compound & symmetry & system & theory & result & lab value \\
\hline
CoVSi & F-43m & - & PBEsol & computed band gap 0.56 eV & - \\
lonsdaleite (carbon) & - & (0001) face, 10.4 Å film, hydrogen-capped & SCC-DFTB+LJ (tight binding) & computed smallest direct gap 7.209 eV & bulk C (diamond, Fd-3m): smallest direct gap 7.4 eV (single crystal, 300 K, type IIa, optical) \\